We ran LAK on r2SCAN geometries on an In atom (bonded to 4 O; 3.75 Å from the defect) at interstitial H (charge -1; as H on metal; nearest metals Zn at 1.6 Å, Zn at 1.7 Å, Ga at 2.7 Å, Zn at 3.1 Å and In at 3.1 Å) in a-InGaZnO₄ at a low density of 5.24 g/cm³ (remark: such values missed their lab check, which had only other elements; a learned potential made the glass; usually not the lowest form at this charge) and found that its ¹¹⁵In C_Q is 249 MHz.